First-principles data

Within BEEF-vdW on rev-vdW-DF2 geometries, an ordered monolayer of the phosphonic acid C8H19O3P (R-PO(OH)2 → RPO3H* + ½ H2, R = octyl) on bare (100)-oriented copper surface (grafting density 3.94 molecules/nm², 1 per simulation cell) (remark: this kind of calculation missed its lab check; such changes were mostly too negative) is found to have a ΔΦ of -1.26 eV.